Formula; Case; Method; Remark; Elastic constant C44 [GPa]; Elastic constant C55 [GPa]; Elastic constant C66 [GPa]
polar orthorhombic (Pca21) ZrO2 with Ge on 6.25% of the cation sites; (001) film at -2% biaxial strain, one quasi-random Zr30Ge2O64 cell, single domain, axis 1 the long one and 3 along the polarization as counted from fluorite; DFT (PBEsol); not checked against measurements; 80; 81; 125
polar orthorhombic (Pca21) Hf0.5Zr0.5O2 with Ce on 6.25% of the cation sites; (111) film with ε_xx = ε_yy = +2% in the film plane, one quasirandom Hf15Zr15Ce2O64 supercell, monodomain, index 1 for the long axis, index 3 for the polarization direction relative to fluorite; r²SCAN+rVV10; not checked against measurements; 83; 69; 108
polar orthorhombic (Pca21) HfO2 with Sc on 3.12% of the cation sites and Nb on 3.12% of the cation sites; stress-free, one quasi-random Hf30ScNbO64 cell, single domain, axis 1 the long one and 3 along the polarization as counted from fluorite; DFT (PBEsol); not checked against measurements; 90; 91; 132
Pca2₁ Hf0.5Zr0.5O2 with 6.25% Sr on cation sites, compensated by vacancies on 3.12% of O sites; (111) film with ε_xx = ε_yy = +2% in the film plane, one quasirandom Hf15Zr15Sr2O62 supercell, monodomain, index 1 for the long axis, index 3 for the polarization direction relative to fluorite; DFT (PBEsol); "not checked against measurements; the polar phase is strongly distorted; the atoms moved further after the cell was relaxed, which leaves some stress"; 67; 46; 53
O-deficient orthorhombic Pca2_1 Hf0.75Zr0.25O2 with uncompensated vacancies on 6.25% of the O sites; zero stress, single Hf24Zr8O60 SQS, single domain, axis 1 ∥ long axis, axis 3 ∥ P (fluorite reference); DFT (PBEsol); not checked against measurements; 84; 87; 125
polar Pca2₁ ZrO2 with cation-site La and anion-site F fractions of 6.25% and 3.12% respectively; zero stress, single Zr30La2O62F2 SQS, single domain, axis 1 ∥ long axis, axis 3 ∥ P (fluorite reference); r2SCAN meta-GGA; not checked against measurements; 79; 71; 105
Pca2₁ Hf0.5Zr0.5O2 with 6.25% Ca on cation sites, compensated by vacancies on 3.12% of O sites; (111) film with ε_xx = ε_yy = 0% in the film plane, one quasirandom Hf15Zr15Ca2O62 supercell, monodomain, index 1 for the long axis, index 3 for the polarization direction relative to fluorite; r²SCAN+rVV10; not checked against measurements; 84; 77; 108
Pca2₁ HfO2 with 6.25% Yb on cation sites, compensated by vacancies on 1.56% of O sites; zero stress, single Hf30Yb2O63 SQS, single domain, axis 1 ∥ long axis, axis 3 ∥ P (fluorite reference); r²SCAN+rVV10; not checked against measurements; 92; 88; 127
La,Nb-codoped polar orthorhombic ZrO2 (Pca2₁) with 6.25% La and 6.25% Nb on the cation sites; (001) film with ε_xx = ε_yy = 0% in the film plane, one quasirandom Zr28La2Nb2O64 supercell, monodomain, index 1 for the long axis, index 3 for the polarization direction relative to fluorite; DFT-LDA; not checked against measurements; 81; 83; 119
orthorhombic Pca2₁ Hf0.5Zr0.5O2; (111) film with ε_xx = ε_yy = -2% in the film plane, one quasirandom Hf16Zr16O64 supercell, monodomain, index 1 for the long axis, index 3 for the polarization direction relative to fluorite; DFT-LDA; not checked against measurements; 95; 107; 147
polar orthorhombic (Pca21) Hf0.5Zr0.5O2 with Ba on 3.12% of the cation sites and compensating vacancies on 1.56% of the O sites; (001) film at +1% biaxial strain, one quasi-random Zr16Hf15BaO63 cell, single domain, axis 1 the long one and 3 along the polarization as counted from fluorite; r²SCAN+rVV10; not checked against measurements; 87; 79; 109
polar orthorhombic (Pca21) Hf0.5Zr0.5O2 with Ce on 12.5% of the cation sites; (111) film with ε_xx = ε_yy = 0% in the film plane, one quasirandom Hf14Zr14Ce4O64 supercell, monodomain, index 1 for the long axis, index 3 for the polarization direction relative to fluorite; DFT-LDA; not checked against measurements; 84; 84; 119
Pca2₁ Hf0.5Zr0.5O2 with 6.25% Al on cation sites, compensated by vacancies on 1.56% of O sites; zero stress, single Hf15Zr15Al2O63 SQS, single domain, axis 1 ∥ long axis, axis 3 ∥ P (fluorite reference); DFT (PBEsol); not checked against measurements; 64; 53; 96
polar orthorhombic (Pca21) Hf0.5Zr0.5O2 with Si on 6.25% of the cation sites; (111) film with ε_xx = ε_yy = -1% in the film plane, one quasirandom Hf15Zr15Si2O64 supercell, monodomain, index 1 for the long axis, index 3 for the polarization direction relative to fluorite; DFT-LDA; not checked against measurements; 81; 65; 111
Pca2₁ Hf0.5Zr0.5O2 with 3.12% Mg on cation sites, compensated by vacancies on 1.56% of O sites; (111) film with ε_xx = ε_yy = +1% in the film plane, one quasirandom Zr16Hf15MgO63 supercell, monodomain, index 1 for the long axis, index 3 for the polarization direction relative to fluorite; r²SCAN+rVV10; not checked against measurements; 82; 76; 114
polar orthorhombic (Pca21) HfO2 with Ce on 6.25% of the cation sites; (001) film with ε_xx = ε_yy = +1% in the film plane, one quasirandom Hf30Ce2O64 supercell, monodomain, index 1 for the long axis, index 3 for the polarization direction relative to fluorite; DFT (PBEsol); not checked against measurements; 86; 79; 115
polar orthorhombic (Pca21) Hf0.5Zr0.5O2 with In on 12.5% of the cation sites and compensating vacancies on 3.12% of the O sites; stress-free, one quasi-random Hf14Zr14In4O62 cell, single domain, axis 1 the long one and 3 along the polarization as counted from fluorite; r2SCAN meta-GGA; not checked against measurements; 70; 52; 90
polar orthorhombic (Pca21) ZrO2 with Ti on 6.25% of the cation sites; (001) film at +3% biaxial strain, one quasi-random Zr30Ti2O64 cell, single domain, axis 1 the long one and 3 along the polarization as counted from fluorite; r²SCAN+rVV10; not checked against measurements; 75; 20; 71
polar orthorhombic (Pca21) ZrO2 with Sc on 6.25% of the cation sites, compensating vacancies on 1.56% of the O sites and uncompensated vacancies on 1.56% of the O sites; stress-free, one quasi-random Zr30Sc2O62 cell, single domain, axis 1 the long one and 3 along the polarization as counted from fluorite; DFT (PBEsol); not checked against measurements; 73; 77; 105
polar orthorhombic (Pca21) HfO2 with Zr on 75% of the cation sites, with the dopants filling adjacent cation planes in turn, normal to the polar phase's a axis; stress-free, Zr24Hf8O64 cell, single domain, axis 1 the long one and 3 along the polarization as counted from fluorite; DFT-LDA; not checked against measurements; 90; 96; 135
polar Pca2₁ ZrO2 with cation-site Al and anion-site F fractions of 3.12% and 1.56% respectively; zero stress, single Zr31AlO63F SQS, single domain, axis 1 ∥ long axis, axis 3 ∥ P (fluorite reference); r2SCAN meta-GGA; not checked against measurements; 83; 75; 112
Pca2₁ Hf0.5Zr0.5O2 with 3.12% Be on cation sites, compensated by vacancies on 1.56% of O sites; (111) film with ε_xx = ε_yy = -2% in the film plane, one quasirandom Zr16Hf15BeO63 supercell, monodomain, index 1 for the long axis, index 3 for the polarization direction relative to fluorite; DFT (PBEsol); not checked against measurements; 84; 86; 119
Pca2₁ Hf0.5Zr0.5O2 with 6.25% Gd on cation sites, compensated by vacancies on 1.56% of O sites; (111) film with ε_xx = ε_yy = +3% in the film plane, one quasirandom Hf15Zr15Gd2O63 supercell, monodomain, index 1 for the long axis, index 3 for the polarization direction relative to fluorite; DFT-LDA; not checked against measurements; 73; 44; 79
Pca2₁ ZrO2 with 6.25% Y on cation sites, compensated by vacancies on 1.56% of O sites; (111) film with ε_xx = ε_yy = -3% in the film plane, one quasirandom Zr30Y2O63 supercell, monodomain, index 1 for the long axis, index 3 for the polarization direction relative to fluorite; DFT (PBEsol); not checked against measurements; 72; 70; 109